PBEsol run on GaAl5As6 in P3m1, Si_As (site 4 of 6), 4.17% Si (remark: doubtful: the moment doesn't fit the electron count, so bands are partly filled on this k-mesh) finished: total spin moment ms of the cell = 0.556 μ_B, largest single-site spin moment (m_max) = 0.059 μ_B
r²SCAN run on α-germanium nitride, Vac_N^0 (site 3 of 4), 28-atom cell (remark: doubtful) finished: total spin moment ms of the cell = 0.334 μ_B, largest single-site spin moment (m_max) = 0.033 μ_B
r2SCAN+D3(BJ) run on In2GaPAs2 in Imm2, Vac_As^0 (next to 2 Ga and 2 In), 30-atom cell (remark: doubtful: the moment doesn't fit the electron count, so bands are partly filled on this k-mesh) finished: total spin moment ms of the cell = 0.897 μ_B, largest single-site spin moment (m_max) = 0.064 μ_B
PBE+D3(BJ) run on Zr2S3Se in P3m1, Sb substituting for S (site 1 of 3), 1 in 12 (remark: doubtful) finished: total spin moment ms of the cell = 0.436 μ_B, largest single-site spin moment (m_max) = 0.084 μ_B
HSE06 run on Mo2SSeTe2 in P3m1, Vac_Te^0 (site 2 of 2), 24-atom cell (remark: doubtful) finished: total spin moment ms of the cell = 0.500 μ_B, largest single-site spin moment (m_max) = 0.229 μ_B
r2SCANh+D4 run on KCd4P3 in R-3m, Ag_Cd (3-fold site), under -3% of biaxial strain in the (0001) plane, 25% Ag (remark: doubtful) finished: total spin moment ms of the cell = 0.250 μ_B, largest single-site spin moment (m_max) = 0.068 μ_B
PBEsol run on tetragonal spinel lithium zinc niobate, Li_Nb^0, 28-atom cell finished: total spin moment ms of the cell = 3.999 μ_B, largest single-site spin moment (m_max) = 0.865 μ_B
LDA run on WMoS2Se2 in P-6m2, Sc_Mo, 1 in 4 (remark: doubtful: the moment doesn't fit the electron count, so bands are partly filled on this k-mesh) finished: total spin moment ms of the cell = 0.630 μ_B, largest single-site spin moment (m_max) = 0.088 μ_B
mBJ run on InGa5PAs5 in Cm, P_Ga^0 (site 2 of 5), 36-atom cell (remark: doubtful) finished: total spin moment ms of the cell = 0.000 μ_B
LAK run on MgGeN2 (magnesium germanium nitride) in P3m1, Ga_Ge, under -0.5% of biaxial strain in the (0001) plane (on the ordered crystal's own axes), 1 in 9 (remark: doubtful) finished: total spin moment ms of the cell = 1 μ_B, largest single-site spin moment (m_max) = 0.287 μ_B
PBEsol run on willemite-II silicon nitride in I-43d, C_N, 1 in 16 finished: total spin moment ms of the cell = 1 μ_B, largest single-site spin moment (m_max) = 0.355 μ_B
RPBE run on InGaO3 in Cm, N_O (next to 1 Ga and 3 In), 16.7% N finished: total spin moment ms of the cell = 1 μ_B, largest single-site spin moment (m_max) = 0.229 μ_B
SCAN run on HfZrO4 (HZO) in P-4m2, N_O (next to 2 Hf), under -1% of biaxial strain in the (001) plane, 12.5% N finished: total spin moment ms of the cell = 1 μ_B, largest single-site spin moment (m_max) = 0.493 μ_B
PBE run on MgZnSe2 in P3m1, Cu_Zn, 1 in 9 finished: total spin moment ms of the cell = 0.998 μ_B, largest single-site spin moment (m_max) = 0.295 μ_B
r2SCAN+D3(BJ) run on AgAuF4 in Fmmm, Pb substituting for Ag, 1 in 4 finished: total spin moment ms of the cell = 1 μ_B, largest single-site spin moment (m_max) = 0.166 μ_B
PBE run on NaSnN in P6_3mc, Sb_Sn, 25% Sb (remark: doubtful) finished: total spin moment ms of the cell = 0.149 μ_B, largest single-site spin moment (m_max) = 0.052 μ_B
r²SCAN run on Cd2Mn3Te5 in Cm, Se_Te (site 4 of 5), 1 in 15 (remark: not the ground state) finished: total spin moment ms of the cell = 45 μ_B, largest single-site spin moment (m_max) = 4.447 μ_B
LAK run on YScN2 in C2/m, C substituting for N (next to 3 Sc and 3 Y), 8.33% C (remark: doubtful: the moment doesn't fit the electron count, so bands are partly filled on this k-mesh) finished: total spin moment ms of the cell = 0.865 μ_B, largest single-site spin moment (m_max) = 0.246 μ_B
PBE run on BiSbSeTe2, Vac_Bi^0 (next to 4 Se and 2 Te) in a sheet, 20-atom cell (remark: doubtful: the moment doesn't fit the electron count, so bands are partly filled on this k-mesh) finished: total spin moment ms of the cell = 0.521 μ_B, largest single-site spin moment (m_max) = 0.045 μ_B
PBE+D3(BJ) run on Cd2Cl3Br in P3m1, Se_Br, 1 in 4 (remark: doubtful: the moment doesn't fit the electron count, so bands are partly filled on this k-mesh) finished: total spin moment ms of the cell = 0.778 μ_B, largest single-site spin moment (m_max) = 0.347 μ_B
r2SCAN+D3(BJ) run on In3GaSe3S in P3m1, P_Se (site 2 of 3), 1 in 12 (remark: doubtful: the moment doesn't fit the electron count, so bands are partly filled on this k-mesh) finished: total spin moment ms of the cell = 0.547 μ_B, largest single-site spin moment (m_max) = 0.083 μ_B
PBEsol run on Ge3Si3N8 in R3, Vac_N^0 (next to 3 Ge), 28-atom cell finished: total spin moment ms of the cell = 0.927 μ_B, largest single-site spin moment (m_max) = 0.043 μ_B
PW91 run on Al4SiO8 in C2/m, N_O (next to 4 Al), 6.25% N finished: total spin moment ms of the cell = 1 μ_B, largest single-site spin moment (m_max) = 0.454 μ_B
PBE+D3 run on In3GaO6 in R3, Vac_In^0 (site 1 of 3), 40-atom cell finished: total spin moment ms of the cell = 3 μ_B, largest single-site spin moment (m_max) = 0.470 μ_B
RPBE run on GeSiO4 in Pmmm, Fe substituting for Ge (site 1 of 2), 25% Fe finished: total spin moment ms of the cell = 2 μ_B, largest single-site spin moment (m_max) = 1.598 μ_B
r2SCAN+D3(BJ) run on Hf3Ti3N4O6 in Amm2, Cl_O (next to 4 Ti), 16.7% Cl finished: total spin moment ms of the cell = 1 μ_B, largest single-site spin moment (m_max) = 0.615 μ_B
RPBE run on Ba2ScTaO6 in Amm2, Cu_i^0, 30-atom cell (remark: doubtful) finished: total spin moment ms of the cell = 0.111 μ_B, largest single-site spin moment (m_max) = 0.027 μ_B
r²SCAN run on 3C-aluminum nitride, Se_N, 1 in 27 (remark: doubtful) finished: total spin moment ms of the cell = 0.335 μ_B, largest single-site spin moment (m_max) = 0.002 μ_B
PBE+D3 run on C (carbon), B_C in a sheet, 1 in 32 (remark: doubtful: the moment doesn't fit the electron count, so bands are partly filled on this k-mesh) finished: total spin moment ms of the cell = 0.556 μ_B, largest single-site spin moment (m_max) = 0.039 μ_B
PBE+D3(BJ) run on B3N2P in R32, O_N (site 2 of 2), 1 in 12 (remark: doubtful) finished: total spin moment ms of the cell = 0.337 μ_B, largest single-site spin moment (m_max) = 0.019 μ_B
r2SCAN+rVV10 run on 4H-SiC in P63mc, neutral C vacancy (site 1 of 2), 72-atom cell finished: total spin moment ms of the cell = 2 μ_B, largest single-site spin moment (m_max) = 0.110 μ_B
PBEsol run on Bi3SbS6, Sn_Bi (site 2 of 3) in a sheet, 1 in 6 (remark: doubtful: the moment doesn't fit the electron count, so bands are partly filled on this k-mesh) finished: total spin moment ms of the cell = 0.778 μ_B, largest single-site spin moment (m_max) = 0.168 μ_B